{"formula": "Si at the Σ11 symmetric tilt grain boundary of bcc W with boundary plane (332) and tilt axis [1-10]", "case": "ground-state interstitial site, Γ = 1/0.94 atoms/nm²", "xc": "r²SCAN", "remark": "this method missed its lab check", "segregation energy from substitutional solution in bulk tungsten (negative when the solute is bound) [eV]": -0.69}
{"formula": "magnesium at the coincidence-lattice interface between the (001) faces of W and TiN", "case": "substitution at the most open W site, coverage one solute per 0.80 nm², 8 and 9 surface cells matched, relative rotation 45°, TiN strained -0.2% and -0.2%", "xc": "r²SCAN", "remark": "not checked against measurements; an idealized interface, with no sites tried inside the TiN", "segregation energy from substitutional solution in bulk tungsten (negative when the solute is bound) [eV]": 0.04}